{"compound": "ZrLaF₇", "space_group": "P2₁, no. 4", "method": "HSE06 hybrid DFT", "calculated bandgap [eV]": 8.59}
{"compound": "CrTa₂B₆", "space_group": "P6/mmm, no. 191", "system": "wavelength: 633, thickness: 10", "method": "DFT (PBEsol)", "minimum plasma frequency over polarization directions [eV]": 5.46, "ωp,mid/ωp,max (principal values)": 0.85, "633 nm reflectivity [%]": 63, "plasmonic figure of merit −ε′/ε″ at 633 nm": 0.41, "color coordinate L*": 80, "CIELAB a*": 3}
{"compound": "TiMg₂O₄", "space_group": "R3m, no. 160", "method": "r2SCAN, of the electrons alone, at long wavelengths", "index of refraction": 1.921, "birefringence Δn": 0.077, "experimental value": "TiMg2O4 (cubic, Fd-3m): refractive index 1.959 (at 589 nm)"}
{"compound": "RuMg₃Sc₂", "space_group": "P4/mmm, no. 123", "method": "isotropic Eliashberg theory in PBEsol", "isotropic Migdal–Eliashberg critical temperature [K]": 0.0}
{"compound": "MnLi₄OF₄", "space_group": "P4/nmm, no. 129", "method": "r2SCAN+U", "magnetic moment per atom [Bohr magnetons per atom]": 0.00}
{"compound": "InCd₂Pt₂", "space_group": "P4/mbm, no. 127", "method": "r2SCAN meta-GGA", "volume [Å^3/atom]": 19.2}
{"compound": "tetragonal AgI", "method": "r2SCAN+D4", "electron band mass [m_0]": 0.26, "experimental value": "AgI (phase not stated): electron mass 0.53 m_e (weighted average over directions)"}
{"compound": "CdSb₂Br₂", "space_group": "R-3m, no. 166", "method": "r2SCAN+rVV10", "magnetic moment per atom [Bohr magnetons per atom]": 0.00}